## Pt7Cu4 [P-1]
r²SCAN results
density of states within about 0.4 eV of the Fermi energy: 0.851 states/eV per atom

## MgRh3B [Amm2], neutral Mg-on-Rh antisite (Mg_Rh) (14-fold site), 30-atom cell, from the pure elements
HSE results
remark: doubtful: it includes the strain energy of another functional's geometry
formation energy E_f: 0.5 eV

## NbW2C3 [P-6m2]
HSE results
density of states within about 0.4 eV of the Fermi energy: 0.290 states/eV per atom

## SrCaGaSi [Amm2], neutral Sr vacancy, 28-atom cell, from the pure elements
PET-OMAD-S (machine-learned potential) results
formation energy E_f: 2.5 eV

## CsClF6 [R-3m]
SG4 results
remark: doubtful: it includes the strain energy of another functional's geometry
ΔHf: -1.2 eV per atom

## Cs2Pd2CoS4 [Fmmm]
GW (G0W0 from r2SCAN) results
calculated widest band gap in the vicinity of the Fermi level: 0.936 eV
calculated occupied-unoccupied gap: 0.936 eV

## Au5AgGa [P4/mmm], Al on the Ga site (Al_Ga), 1 in 4
HSE results
density of states within about 0.4 eV of the Fermi energy: 0.242 states/eV per atom

## BaMgBiH [P4/nmm], (100) surface, 9.4 Å film
DFT-LDA results
electron affinity: 2.6 eV

## Ti5CrRh4 [P4/mmm], (110) surface, 4.2 Å film
r²SCAN results
work function φ: 4.1 eV

## Mo3S4 [R-3], O on the S site (O_S) (4-fold site), 1 in 16
r2SCAN+SOC results
calculated widest band gap in the vicinity of the Fermi level: 0.554 eV
calculated occupied-unoccupied gap: 0.000 eV
experimental value: undoped Mo3S4 (Mo6PbS8 type, R-3): band gap 0 eV (a metal, no gap)

## CdGa2SnO6 [C2/c]
r2SCAN-L results
remark: doubtful
directionally averaged hole effective mass (harmonic mean): 3.077 m₀

## CoPdPt2Se6 [R-3]
vdW-DF-C09 results
average volume per atom: 20 A^3/atom

## Ti3Ga, (111)-cut slab, about 9 Å thick, with Al for the outermost Ga
optB86b-vdW+SOC results
density of states within about 0.2 eV of the Fermi energy: 1.167 states/eV per atom
maximum spin magnetic moment on a single atom: 0.435 μB
largest single-atom μ_orb (magnitude): 0.006 μB

## chalcopyrite CuGaTe2 [I-42d], Ru substituting for Ga, 1 in 10
r²SCAN results
cell parameter a: 6.019 Å
c: 12.00 Å
mean distance between the dopant and its 4 nearest neighbours: 2.563 Å
relative change in mean atomic volume: -0.612 %

## Y3Ir2AgIn3 [P-62m]
GGA-PBEsol results
remark: without LO-TO splitting
top zone-centre optical mode: 180 cm⁻¹

## tetraberyllium boride [P4/nmm], (100) surface, 8.3 Å film
rev-vdW-DF2 results
remark: doubtful: it includes the strain energy of another functional's geometry
E_surf: 2.3 J m⁻²